Crystal; System; Functional; Remark; Result
dissociation of adsorbed MoOCl4 into adsorbed MoCl4 and O on the H-covered, Si-terminated Mo3Si(110) surface (14.8 H nm⁻²); lateral cell area: 1.35 nm²; r²SCAN+rVV10//rev-vdW-DF2; "the same calculation in rev-vdW-DF2 missed its lab check on clean surfaces' barriers; the saddle has no imaginary mode on a rigid slab; the layer rearranges into a higher form than its reference, and a lower one may exist; any barrier to entering the layer is left out; the saddle is mainly another motion than the bond's breaking"; transition-state energy relative to the gas-phase reactant -2.75 eV
the reaction IrCp(CO)2* → IrCp(CO)* + CO* on Ir(211) precovered with 5.5 H per nm²; 1.82 nm² cell; RPBE//rev-vdW-DF2; -; "transition-state energy relative to the gas-phase reactant -1.13 eV; ETS(covered) − ETS(clean), both relative to the gas phase 1.48 eV"
reaction Ru(C6H6)(chd)* → Ru(cyclo[CCHCHCHCHCH])(chd)* + H* on Ru(10-15) precovered with 1.2 chd per nm²; 1.69 nm² cell, chd: 1,3-cyclohexadiene; optB88-vdW//rev-vdW-DF2; the same calculation in rev-vdW-DF2 missed its lab check on clean surfaces' barriers; "transition-state energy relative to the gas-phase reactant -2.30 eV; ETS(covered) − ETS(clean), both relative to the gas phase 1.21 eV"
decomposition of SiCl3I* into SiCl2I* and Cl* over Si/Ti-terminated TiSi2(131) in the C54 phase (lattice constants ordered a < b < c); -; optB88-vdW//rev-vdW-DF2; "the same calculation in rev-vdW-DF2 missed its lab check; it probably has a faster way to split; further bonds break past the saddle"; transition-state energy relative to the gas-phase reactant -2.21 eV
Al(CH3)2Cl* → Al(CH3)2* + Cl* step on Al-terminated Al3Ta(110) at a N(CH3)2 precoverage of 3.6 nm⁻²; lateral cell area: 1.4 nm²; RPBE//rev-vdW-DF2; the layer rearranges into a higher form than its reference, and a lower one may exist; transition-state energy relative to the gas-phase reactant 1.56 eV
surface reaction Al(Me-amd)I2* ⟶ AlI2* + Me-amd* on an Al-terminated NiAl(100) slab; Me-amd: N,N'-dimethylacetamidinate; r²SCAN+rVV10//rev-vdW-DF2; "the same calculation in rev-vdW-DF2 missed its lab check; the surface itself rearranges; only an estimate, as no saddle converged; further bonds break past the saddle"; transition-state energy relative to the gas-phase reactant -2.66 eV
the reaction HCOOH* → COOH* + H* on Mo(110) precovered with 2.3 acac per nm²; 1.75 nm² cell, acac: acetylacetonate; rev-vdW-DF2; "this method missed its lab check on clean surfaces' barriers; the layer has a lower arrangement that the search missed; any barrier to entering the layer is left out; the saddle is mainly another motion than the bond's breaking"; transition-state energy relative to the gas-phase reactant -1.02 eV
decomposition of surface-bound CH3CH2I to surface-bound CH3CHI and H on Rh(111) with 3.0 coadsorbed PF3 per nm²; lateral cell area: 1.01 nm²; r²SCAN+rVV10//rev-vdW-DF2; "the same calculation in rev-vdW-DF2 missed its lab check on clean surfaces' barriers; the barrier may be too high, as the path starts above the reactants' lowest state; any barrier to entering the layer is left out; only an estimate, as no saddle converged; the slab's lower magnetic state isn't used; a reactant or product has no intact minimum; further bonds break past the saddle"; transition-state energy relative to the gas-phase reactant -0.89 eV